DFT results

With TASK on r2SCAN geometries, we obtain for wurtzite CdSe (P63mc) with an In-for-Cd substitution level of 2.78%, 4.9×10²⁰ per cm³ (periodically repeated neutral impurity, at the pure host's r2SCAN+rVV10 lattice constants, SOC not included) (remark: not checked against measurements) an E$_F$ − E$_C$ (undoped host with the same number of electrons in jellium) of 0.964 eV. Calculations on heavily selenium-doped BAs (F-43m, 1.1×10²¹ dopant atoms/cm³ on 3.12% of the arsenic sites) (periodic dopants in the neutral charge state, lattice vectors of the r2SCAN-relaxed undoped host, spin-orbit effects omitted) with TASK on r2SCAN geometries (remark: not checked against measurements) yield an E$_F$ − E$_C$ (undoped host with the same number of electrons in jellium) of 0.313 eV. Calculations on heavily doped ZnSe (F-43m) with 1.56% substitution of Zn by Al ([Al] = 3.4×10²⁰ cm⁻³) (periodic dopants in the neutral charge state, lattice vectors of the r2SCAN-relaxed undoped host, spin-orbit effects omitted) with r²SCAN (remark: not checked against measurements) yield an E$_F$ − E$_C$ (undoped host with the same number of electrons in jellium) of 0.878 eV. Calculations on heavily doped CdTe (F-43m) with 1.56% substitution of Cd by Al ([Al] = 2.3×10²⁰ cm⁻³) (periodically repeated neutral impurity, at the pure host's r2SCAN+rVV10 lattice constants, SOC not included) with TASK on r2SCAN geometries (remark: not checked against measurements) yield an ε$_F$ − ε$_c$ for rigid undoped-host bands at matched electron concentration of 0.662 eV and a N(E$_F$) of the undoped host with rigid bands filled to the same electron concentration of 7.6e+20 per eV per cm³. With HSE06 on r2SCAN geometries, we obtain for InN (P63mc) with O on 2.78% of the N sites (8.9×10²⁰ cm⁻³) (periodic array of neutral dopants, at the undoped r2SCAN lattice, no spin-orbit coupling) (remark: not checked against measurements) a height of the Fermi level above the conduction band bottom of 1.582 eV. With HSE06 on r2SCAN geometries, we obtain for GaAlAs$_2$ in the P-4m2 structure with 12.5% Si occupancy of the Ga sublattice (1.4×10²¹ cm⁻³) (ordered alloy, neutral dopants in a periodic supercell, undoped r2SCAN lattice parameters, without SOC) (remark: not checked against measurements) an ε$_F$ − ε$_c$ for rigid undoped-host bands at matched electron concentration of 0.515 eV and a N(E$_F$) of the undoped host with rigid bands filled to the same electron concentration of 7e+21 per eV per cm³. Calculations on Zn$_2$SnO$_4$ (P$_{4122}$) with 12.5% of the Sn sites occupied by W (1.5×10²¹ cm⁻³) (periodic dopants in the neutral charge state, lattice vectors of the r2SCAN-relaxed undoped host, spin-orbit effects omitted) with r²SCAN (remark: not checked against measurements; dopant states pin the Fermi level, so the carrier count is an estimate) yield an ε$_F$ − ε$_c$ for rigid undoped-host bands at matched electron concentration of 0.583 eV and a N(E$_F$) of the undoped host with rigid bands filled to the same electron concentration of 9.3e+20 per eV per cm³. With TASK on r2SCAN geometries, we obtain for MgZnO2 (Pmc21) with Al on 6.25% of the Mg sites (1.3×10²¹ cm⁻³) (ordered alloy, periodic array of neutral dopants, at the undoped r2SCAN lattice, no spin-orbit coupling) (remark: not checked against measurements) an ε$_F$ − ε$_c$ for rigid undoped-host bands at matched electron concentration of 1.021 eV and a N(E$_F$) of the undoped host with rigid bands filled to the same electron concentration of 2.3e+21 per eV per cm³.